Computed values

Q: What does DFT (PBEsol) give for the AlPd8Fe2(001) surface in C2/m, monoclinic (film thickness 11.6 Å)?
A: The specific surface energy is 2.07 J m-2.

Task: estimate the MACE-MPA-0 (machine-learned potential) result for a Cu-for-Au substitution (next to 6 Al) in Al5Au5Sr2 in Pmmm, orthorhombic (1 of 10 replaced).
Answer: substitution energy E_sub 0.72 eV

Q: What does DFT (r2SCAN) give for a Li-for-Cu substitution in SnZnCu2Se4 in I-42m, tetragonal (1 of 10 replaced)?
A: The a-axis lattice constant is 5.692 Å, the c lattice constant is 11.47 Å, the average of the 4 shortest interatomic distances from the doping site is 2.494 Å and the ΔV/V (per-atom volumes) is 0.406 %.

Task: estimate the DFT (PBEsol) result for Mn3Sb2 in R-3m.
Answer: stiffness matrix element C13 61.87 GPa, stiffness matrix element C33 196.0 GPa, stiffness matrix element C44 52.53 GPa, maximum local spin moment 2.063 μ_B, ν_VRH 0.276 and polycrystalline longitudinal elastic wave velocity vl 5.074 km s⁻¹

Task: estimate the DFT (r2SCAN) result for RhNaK2H6 in P-3m1, trigonal.
Answer: a-axis lattice constant 5.821 Å and c lattice constant 5.625 Å

Task: estimate the DFT (LDA) result for the (100) surface of MgMnCu2S4 in I-42m (5.3 Å film).
Answer: work function 5.13 eV

Task: estimate the DFT (LDA) result for CrNi12Ge5 in P-62m, hexagonal (two solute atoms far from each other).
Answer: density of states within about 0.4 eV of the Fermi energy 0.754 states/eV per atom, spin polarization near EF 20.97 %, total magnetic moment per cell 5.624 μ_B and maximum local spin moment 2.338 μ_B

Q: What does PET-OMAD-S+D3(BJ) (machine-learned potential) give for ReMoTaSe6 in Cm, monoclinic?
A: The cell volume per atom is 18.9 A^3/atom.

Q: What does DFT (r2SCAN) give for the Ni4Pd3Co2(001) surface in C2/m, monoclinic (film thickness 11.0 Å)?
A: The work function is 4.80 eV.

Q: What does r2SCAN+rVV10 give for a Cl-for-S substitution (site 3 of 3) in Mo2W2S3Te5 in P3m1, trigonal (1 of 12 replaced)?
A: The a-axis lattice constant is 3.403 Å, the c lattice constant is 27.02 Å, the average of the 3 shortest interatomic distances from the doping site is 2.535 Å and the ΔV/V (per-atom volumes) is 0.107 %.

Task: estimate the PET-MAD-S 1.6 (machine-learned potential) result for Zn2Sc6CS in C2/m, monoclinic.
Answer: modulus of rigidity (Hill average) 42.26 GPa, isotropic Young's modulus in the Voigt–Reuss–Hill (VRH) scheme 106.4 GPa, Γ-point frequency of the computational cell's topmost phonon branch 501.7 cm-1, mixing energy relative to Sc3ZnC and Sc3ZnS in the Cmcm structure 0.047 meV atom⁻¹, ν_VRH 0.259 and polycrystalline longitudinal elastic wave velocity vl 5.809 km s⁻¹

Task: estimate the HSE03 result for the CoSe2(001) surface in C2/m, monoclinic (film thickness 8.0 Å).
Answer: density of states within about 0.2 eV of the Fermi energy 0.299 states/eV per atom

Q: What does hybrid DFT (HSE06) give for a Bi-for-Mo substitution (site 1 of 3) in VMo3S3Te5 in P1, triclinic (1 of 6 replaced)?
A: The density of states within about 0.4 eV of the Fermi energy is 0.342 states/eV per atom.

Task: estimate the DFT (PBEsol) result for the Co4RhIr3(11-20) surface in R3m, rhombohedral (film thickness 4.0 Å).
Answer: work function 4.73 eV

Task: estimate the PET-OMat-S (machine-learned potential) result for a Ni-for-Co substitution (12-fold site) in Co9GdSi2 in I4_1/amd, tetragonal (1 of 18 replaced).
Answer: substitution energy E_sub -0.23 eV

Q: What does PET-MAD-S 1.6 (machine-learned potential) give for a neutral Zr-on-Ga antisite in GaCuZr in F-43m, cubic (48-atom supercell, referenced to the pure elements)?
A: The formation energy is 3.03 eV.

Task: estimate the OFR2 result for the (10-10) surface of ScTi2Zn6 in P6/mmm (12.7 Å film) (remark: doubtful: it includes the strain energy of another functional's geometry).
Answer: specific surface energy 1.72 J m-2

Q: What does r2SCAN+SOC give for Lu substituting for Sc (site 3 of 4) in Sc5Ga3 in C2/m (1 in 20)?
A: The density of states within about 0.4 eV of the Fermi energy is 0.791 states/eV per atom.

Q: What does r2SCAN0 give for an O-for-F substitution in TlNaFr2F6 in Fm-3m, cubic (16.7% O doping)?
A: The calculated maximum gap around the Fermi energy is 3.219 eV, the calculated E_gap (HOMO-LUMO) is 0.000 eV, the total magnetic moment per cell is 1 μ_B and the maximum local spin moment is 0.856 μ_B.

Q: What does DFT (r2SCAN) give for the AlCu5Co(11-20) surface in R3m, rhombohedral (film thickness 6.4 Å)?
A: The specific surface energy is 1.62 J m-2.

Task: estimate the rVV10 result for WTaS4 in Pmmn, orthorhombic.
Answer: density of states within about 0.4 eV of the Fermi energy 0.468 states/eV per atom

Q: What does MS-PBEl give for AgY2Se in Cmcm, orthorhombic (remark: doubtful: it includes the strain energy of another functional's geometry)?
A: The formation energy is -1.12 eV atom⁻¹.

Q: What does DFT (PBEsol) give for the AlCo3Sc2(10-10) surface in P6_3/mmc, hexagonal (film thickness 8.7 Å)?
A: The average nearest-neighbor distance is 2.445 Å, the geometric slab thickness excluding atomic radii is 7.295 Å and the separation of the closest pair of atoms is 2.223 Å.

Task: estimate the hybrid DFT (HSE06) result for Bi8Pd3Pt in R-3, rhombohedral.
Answer: density of states within about 0.4 eV of the Fermi energy 0.372 states/eV per atom